Task: estimate the PET-OMAD-S (machine-learned potential) result for the (110) surface of Y4NbN5 (space group I4, tetragonal) (10.6 Å thick film) (remark: doubtful).
Answer: surface energy 1.69 J/m^2

Task: estimate the HSE06 result for the (101) surface of ScAlN2 (space group P4/nmm, tetragonal) (11.5 Å thick film).
Answer: surface energy 2.97 J/m^2

Q: What does HISS+SOC give for the (11-20) surface of HgP2 (space group Cm) (6.7 Å film) (remark: doubtful: it includes the strain energy of another functional's geometry)?
A: The surface energy is 0.32 J/m^2.

Q: What does r2SCAN give for the (010) surface of Sc3Mn2PdGe3 (space group Amm2, orthorhombic) (5.6 Å thick film) (remark: not the ground state; doubtful)?
A: The surface energy is 1.76 J/m^2.

Q: What does MS1 give for the (11-20) surface of InSn2Te3 (space group P-3m1, trigonal) (6.6 Å thick film) (remark: doubtful: it includes the strain energy of another functional's geometry)?
A: The surface energy is 0.35 J/m^2.

Task: estimate the MACE-MPA-0 (machine-learned potential) result for the (010) surface of MnFeS3 (space group P2_1/m, monoclinic) (6.5 Å thick film).
Answer: surface energy 0.47 J/m^2

Task: estimate the PBEsol result for the (101) surface of MgZrN2 (space group I4_1/amd, tetragonal) (16.0 Å thick film).
Answer: surface energy 1.63 J/m^2

Q: What does HISS give for the (110) surface of Ag3PTe4 (space group Pmn2_1, orthorhombic) (11.3 Å thick film) (remark: doubtful: it includes the strain energy of another functional's geometry)?
A: The surface energy is 0.11 J/m^2.

Task: estimate the HSEsol result for the (11-20) surface of YZrB4 (space group P6/mmm, hexagonal) (4.8 Å thick film) (remark: doubtful: it includes the strain energy of another functional's geometry).
Answer: surface energy 3.15 J/m^2

Task: estimate the r2SCAN result for the (110) surface of Sr2CdSb2 (space group Cmc2_1, orthorhombic) (9.1 Å thick film).
Answer: surface energy 0.77 J/m^2

Task: estimate the r2SCAN+SOC result for the (100) surface of SrIn2Bi (space group Pmmn) (9.7 Å film).
Answer: surface energy 0.43 J/m^2

Task: estimate the HISS+SOC result for the (110) surface of ZrGe (space group Pnma) (5.1 Å film) (remark: doubtful: it includes the strain energy of another functional's geometry).
Answer: surface energy 1.59 J/m^2

Q: What does GAM give for the (100) surface of BaMg5Pt2 (space group Immm) (10.8 Å film) (remark: doubtful: it includes the strain energy of another functional's geometry)?
A: The surface energy is 0.83 J/m^2.

Task: estimate the HSE06 result for the (110) surface of Zr4VCN4 (space group I4mm, tetragonal) (4.5 Å thick film) (remark: doubtful: it includes the strain energy of another functional's geometry).
Answer: surface energy 1.59 J/m^2

Q: What does SevenNet-0 (machine-learned potential) give for the (001) surface of Hf2Ti2N3 (space group C2/m, monoclinic) (10.1 Å thick film)?
A: The surface energy is 1.53 J/m^2.

Q: What does PET-OMat-S (machine-learned potential) give for the (001) surface of CrSbSe (space group P2_13, cubic) (6.3 Å thick film)?
A: The surface energy is 0.50 J/m^2.

Q: What does r2SCAN+D3(BJ)-ATM give for the (311) surface of Li2O (space group Fm-3m) (9.7 Å film)?
A: The surface energy is 1.95 J/m^2.

Task: estimate the LDA result for the (100) surface of Ti2Ni2Ga (space group P4/mbm, tetragonal) (10.0 Å thick film) (remark: doubtful: it includes the strain energy of another functional's geometry).
Answer: surface energy 2.62 J/m^2

Q: What does PBEsol give for the (110) surface of IrNi3CuAl5 (space group P4mm, tetragonal) (6.2 Å thick film)?
A: The surface energy is 1.76 J/m^2.

Q: What does PBEsol give for the (110) surface of Y3Rh2Sn (space group P4/mmm, tetragonal) (9.5 Å thick film)?
A: The surface energy is 1.18 J/m^2.

Q: What does PBEsol give for the (110) surface of Cs2LiFeCl6 (space group Fm-3m, cubic) (10.6 Å thick film) (remark: not the ground state)?
A: The surface energy is 0.18 J/m^2.

Q: What does vdW-DF2 give for the (11-20) surface of Sr2YSbO6 (space group R-3, rhombohedral) (5.9 Å thick film) (remark: doubtful: it includes the strain energy of another functional's geometry)?
A: The surface energy is 1.17 J/m^2.

Task: estimate the HSE06 result for the (110) surface of ZrIrCoZn (space group F-43m, cubic) (10.8 Å thick film) (remark: doubtful: it includes the strain energy of another functional's geometry).
Answer: surface energy 2.39 J/m^2

Q: What does HSE06 give for the (110) surface of Ir3Rh2 (space group I4/mmm, tetragonal) (3.8 Å thick film) (remark: doubtful: it includes the strain energy of another functional's geometry)?
A: The surface energy is 3.06 J/m^2.